indium bismuth phosphide In8Bi3P5 (C2, no. 5) by r²SCAN (remark: doubtful: the cell and its end members may not have kept one structure) -> alloy formation enthalpy from the P42/mnm parent compounds InBi and InP 80.67 meV per atom